Simulation summary

Within PBEsol, PdAu intermetallic (R-3m) (under biaxial strain of -0.5% in the (0001) plane) (remark: without LO-TO splitting) is found to have a highest zone-center phonon of 199 cm-1.
Within PBEsol, the niobium oxide Nb<sub>2</sub>O<sub>5</sub> (I4/mmm) is found to have a calculated band gap of 1.0 eV. In experiments on Nb2O5 (amorphous), the band gap is 3.4 eV.
Within PBEsol, Mo6PtAl (Pm-3) (+1.5% uniaxial strain along [110]) is found to have a density of 10.91 g/cm³, a mean distance to the nearest neighbour of 2.513 Å, a shortest distance from Mo to its first shell of neighbours of 2.421 Å, a longest distance from Mo to its first shell of neighbours of 3.069 Å and a mean transverse strain of -0.449 %.
ordered Ge<sub>0.5</sub>Si<sub>0.5</sub>O<sub>2</sub> (Cmmm) (+3% strain applied along the [010] axis) was studied in PBE, where its calculated band gap equals 2.5 eV.
Within BLYP, VK<sub>2</sub>CS (P-6m2) is found to have a formation energy of -0.1 eV/atom.
Within r2SCAN+D3(BJ), InGaS2 (P4/mmm) (remark: doubtful) is found to have a mean Fermi velocity of 8.674 10⁵ m/s.
Within LDA, the rubidium gallium copper arsenide RbGaCuAs<sub>2</sub> (P-4m2) is found to have a volume of 25 Å³/atom.
the lanthanum yttrium lutetium oxide La<sub>2</sub>YLuO<sub>6</sub> (P3m1) (under biaxial strain of -3% in the (0001) plane, other dimensions fixed) was studied in LDA, where its calculated band gap equals 3.3 eV.
Within non-SCC DFTB (tight binding), SiO<sub>2</sub> (Pna2<sub>1</sub>) (-0.8% strain applied along the [001] axis) is found to have a lowest optical phonon at the zone centre (negative if imaginary) of 100.5 cm⁻¹.
Within PET-OMat-S (machine-learned potential), ordered Ga<sub>0.8</sub>Al<sub>0.2</sub>As (I-4) is found to have a lowest optical phonon at the zone centre (negative if imaginary) of 85.61 cm⁻¹.
Within LDA, LaScO3 (R-3c) is found to have a hole mass (harmonic mean over directions) of 0.810 m_e.
Within PET-OMat-S (machine-learned potential), the manganese germanide Mn<sub>3</sub>Ge (Pm-3m) is found to have a formation energy of -0.1 eV/atom.